First-principles data

Si2Se in Cmcm, As on Se's site by r²SCAN+rVV10 with HSE06 band edges -> no. of unpaired electrons for defect charge 0 1, no. of unpaired electrons for defect charge -1 0.00
Mg2BrCl3 in R-3m, Br on Cl's site by r²SCAN+rVV10 with HSE06 band edges -> no. of unpaired electrons for defect charge +1 1, no. of unpaired electrons for defect charge 0 0.00
LiBeP in P4/nmm, Be on Li's site by r²SCAN with HSE06 band edges -> no. of unpaired electrons for defect charge +1 0.00, no. of unpaired electrons for defect charge 0 1
half-Heusler HfCoSb, Sb vacancy (V_Sb) by r²SCAN with HSE06 band edges -> no. of unpaired electrons for defect charge +1 0.00, no. of unpaired electrons for defect charge 0 1, no. of unpaired electrons for defect charge -2 3
ZnGaON in Pca2₁, orthorhombic, N on the O site (N_O) by r²SCAN with HSE06 band edges -> no. of unpaired electrons for defect charge 0 1, no. of unpaired electrons for defect charge -1 0.00
ordered Hf₀.₅Ti₀.₅O₂ in P2/c, monoclinic, Hf vacancy (V_Hf) by r²SCAN with HSE06 band edges -> no. of unpaired electrons for defect charge +3 1, no. of unpaired electrons for defect charge +1 1, no. of unpaired electrons for defect charge 0 2, no. of unpaired electrons for defect charge -1 1, no. of unpaired electrons for defect charge -2 0.00, no. of unpaired electrons for defect charge -4 0.00
KCu₂NbSe₄ (potassium copper niobium selenide) in Ama2, orthorhombic, Ti-on-Nb substitution (Ti_Nb) by r²SCAN+rVV10 with HSE06 band edges -> no. of unpaired electrons for defect charge 0 1, no. of unpaired electrons for defect charge -1 0.00
SrCu₂GeS₄ in P3₂21, trigonal, Cu on the Sr site (Cu_Sr) by r²SCAN with HSE06 band edges (remark: further charges may be stable) -> no. of unpaired electrons for defect charge 0 1, no. of unpaired electrons for defect charge -1 0.00, no. of unpaired electrons for defect charge -3 0.00
GeAt₄O₁₂ in P1̄, triclinic, Al-on-Ge substitution (Al_Ge) by r²SCAN with HSE06 band edges -> no. of unpaired electrons for defect charge +2 1, no. of unpaired electrons for defect charge +1 0.00, no. of unpaired electrons for defect charge -1 0.00
ordered Hg₀.₁₂₅Cd₀.₈₇₅Te in F4̄3m, cubic, Mn-on-Cd substitution (Mn_Cd), 24g site at (0.0, 0.25, 0.25) by r²SCAN+rVV10 with HSE06 band edges -> no. of unpaired electrons for defect charge 0 5
MgBeS₂ (magnesium beryllium sulfide) in I4̄2d, tetragonal, Be vacancy (V_Be) by r²SCAN with HSE06 band edges (remark: further charges may be stable) -> no. of unpaired electrons for defect charge +2 0.00, no. of unpaired electrons for defect charge 0 0.00, no. of unpaired electrons for defect charge -1 1, no. of unpaired electrons for defect charge -2 0.00
Cd₃Se₂S in Cc, monoclinic, S on the Cd site (S_Cd), site 4a: 0.02 0.42 0.01 by r²SCAN+rVV10 with HSE06 band edges -> no. of unpaired electrons for defect charge +2 0.00, no. of unpaired electrons for defect charge +1 1, no. of unpaired electrons for defect charge 0 0.00, no. of unpaired electrons for defect charge -1 1, no. of unpaired electrons for defect charge -2 0.00